* amorphous SiO<sub>2</sub> with 4.1×10¹⁴ OH/cm², Mo(CO)6 adsorbed on a full inhibitor layer of trimethoxy(phenyl)silane (bound by SiPh(OMe)3 + H* → SiC8H11O2* + CH4O; 2.1 per nm²), in-plane cell area 1.45 nm²: transition-state theory on r²SCAN+rVV10 (remark: not checked against measurements; one patch of a glass that a learned potential made; the slab has a lower form; with estimated vibrations) Arrhenius activation energy of molecular desorption (250 °C) 0.52 eV, log10 of the prefactor of molecular desorption in s⁻¹ (250 °C) 16.4, log10 of the rate constant of molecular desorption in s⁻¹ (150 °C) 10.2, log10 of the rate constant of molecular desorption in s⁻¹ (250 °C) 11.4, log10 of the rate constant of molecular desorption in s⁻¹ (350 °C) 12.2